Simulation summary

We ran r2SCAN+D4 on neutral Cs on the Rb site (Cs_Rb) in CsRbCd2P2 [No. 164] (24-atom cell, chemical potentials of the pure elements) and found that its formation enthalpy is 0.1 eV.